| Formula | Symmetry | Theory | Interband ε2 (0.5 eV) | Interband ε2 (0.75 eV) | Interband ε2 (1 eV) | Interband ε2 (1.25 eV) | Interband ε2 (1.5 eV) | Interband ε2 (2 eV) |
|---|---|---|---|---|---|---|---|---|
| PdInGe | #216 | r²SCAN | 20 | 15 | 13 | 15 | 16 | 23 |
| Pd4Pt5Cu | #123 | r²SCAN | 108 | 65 | 48 | 37 | 30 | 19 |